Computed values

With LDA, we obtain for In(Ge) in V7Ge (No. 200) (1 of 4 replaced) (remark: doubtful: it includes the strain energy of another functional's geometry) an energy of substitution of 2.0 eV.
With BEEF-vdW, we obtain for a (11-20) slab of Sn4InCu2Au (No. 164) (thickness t = 10.8 Å) a density of states within about 0.2 eV of the Fermi energy of 0.437 states/eV per atom.